First-principles data

- P6_3/mmc Ti2AlN(0001)/R-3c calcium carbonate (0001) interface: r2SCAN+rVV10 with HSE06 band edges (remark: this method failed a lab check: a barrier's change between two metals on one substrate) n-type SBH 2.03 eV, p-type SBH 5.11 eV
- Pm-3m Ti3AlC(100)/P6_3/mmc silver aluminate (10-10) stack: r2SCAN+rVV10 shortest nearest-neighbour distance across the interface 1.90 Å, dipole-induced potential shift at the interface -0.93 eV
- I-42d copper indium sulfide (110) with a F-43m aluminum phosphide (110) overlayer: r2SCAN+rVV10 (remark: this method missed its lab check) CBO (AlP relative to CuInS2) 0.78 eV
- Fm-3m zirconium nitride (100)/Fm-3m manganese(II) oxide (100) interface: r2SCAN+rVV10 with HSE06 band edges (remark: this method failed a lab check: a barrier's change between two metals on one substrate) n-type SBH 0.24 eV, p-type SBH 2.77 eV